First-principles data

1,3-dimethylimidazol-2-ylidene adsorbed on TiN(111), with a full layer of O in the places of the next N, and H on one O in three, coverage 1.08 per nm², reacted: C5H9N2 (with H from the surface, unbound) by r2SCAN+rVV10 (remark: an idealized termination) → closest bonding distance of adsorbate C to surface H 1.07 Å